First-principles data

According to DFT (PBE), PdAl₂ (space group Fm-3m) has a near-Fermi-level density of states (DOS, window half-width ≈ 0.2 eV) of 0.394 states/eV per atom and an average vF of 10.42 10⁵ m/s.
At the DFT (PBEsol) level, NiAs-type titanium monoarsenide (biaxial ε∥ = +1.6%, (0001) plane) shows a near-Fermi-level density of states (DOS, window half-width ≈ 0.2 eV) of 0.782 states/eV per atom, an average vF of 3.004 10⁵ m/s, a ΔE vs. the undeformed cell of 3.235 meV per atom and an average in-plane normal stress (+ tensile, − compressive) of 2.379 GPa.
At the rVV10 level, TiSi₂C₂Sn (space group P3m1) shows a near-Fermi-level density of states (DOS, window half-width ≈ 0.2 eV) of 0.480 states/eV per atom.
At the DFT-LDA level, SbVSe4 (space group P-6m2) shows a near-Fermi-level density of states (DOS, window half-width ≈ 0.2 eV) of 0.564 states/eV per atom, a spin polarization near EF of -27.04 % and a largest local spin magnetic moment μ_spin of 0.761 Bohr magnetons.
At the DFT (PBE) level, gamma-MoC (space group P-6m2) (+1% uniaxial strain along [0001], other dimensions held) shows a near-Fermi-level density of states (DOS, window half-width ≈ 0.2 eV) of 0.219 states/eV per atom, an average vF of 5.372 10⁵ m/s, a ΔE vs. the undeformed cell of 2.650 meV per atom and an axial stress under uniaxial loading (tensile positive) of 8.362 GPa.
At the SCAN level, ordered Sn₀.₆Si₀.₄ (space group R3m) (remark: doubtful) shows a near-Fermi-level density of states (DOS, window half-width ≈ 0.2 eV) of 0.115 states/eV per atom.
According to DFT (PBE), FeCo₃ (space group Pmm2) (biaxial ε∥ = +1%, (001) plane) has a near-Fermi-level density of states (DOS, window half-width ≈ 0.2 eV) of 1.120 states/eV per atom, an average vF of 2.223 10⁵ m/s, a spin polarization near EF of -60.19 % and a largest local spin magnetic moment μ_spin of 2.449 Bohr magnetons.
At the r2SCAN meta-GGA level, TiNb₄C₂N₃ (space group R-3m) (P = 2.5 GPa) (remark: doubtful) shows a near-Fermi-level density of states (DOS, window half-width ≈ 0.2 eV) of 0.377 states/eV per atom.